Calculated properties

Pd3Cd3As2 (Pm)
functional: PBE
volume: 19.6 Å³ per atom

beta-tin Si (I4$_{1}$/amd)
functional: PBEsol
longitudinal speed of sound in a polycrystal: 7.702 km/s
transverse speed of sound in a polycrystal: 4.059 km/s
elastic Debye temperature: 547.6 K
measured: Si (Fd-3m): longitudinal speed of sound = 9 km/s (293 K), transverse speed of sound = 5.34 km/s, Debye temperature = 645 K (single crystal, 280 K)

W$_{2}$ReMoO$_{8}$, freestanding sheet, biaxial strain ε$_{∥}$ = +0.75%
functional: LDA
calculated band gap: 0.00 eV

ordered GaP$_{0.5}$As$_{0.5}$ (P3m1), ε$_{biax}$ = -3% in the (10$\bar{1}$0) plane
functional: PBE
energy relative to the unstrained cell: 20.53 meV/atom
mean in-plane stress, positive in tension: -5.007 GPa

TiVO$_{4}$ (P$\bar{4}$2$_{1}$m)
functional: HSE06
magnetic moment: 0.17 μB per atom

W2S3Te (P3m1)
functional: HSE06
calculated band gap: 0.90 eV

HfZr2TiO8 (P2), P2 order with 75% unlike pairs
functional: PBE0
calculated band gap: 5.31 eV

PbGe$_{3}$ (P3m1), constrained to the SnGe$_{3}$ lattice
functional: LDA
mean distance to the nearest neighbour: 2.489 Å
mean distance from the Pb site to its 4 nearest neighbours: 2.608 Å